Simulation summary

compound	system	theory	quadrupole coupling eQVzz/h of ¹⁴N [MHz]	net spin on the atom (in its Voronoi cell) [electrons]
beta-N<sub>4</sub>Si<sub>3</sub>	vacancy–Si defect pair (V<sub>N</sub>–Si<sub>N</sub>), charge -3, spin 1/2, on the N site with 3 Si at a mean 1.74 Å and the N site with 3 Si at a mean 1.74 Å, about C1 symmetry, nucleus: N with 3 Si at 1.71 to 1.86 Å, 1.86 Å from the atom with the most spin	r2SCAN on HSE06 geometries	-2.13	0.073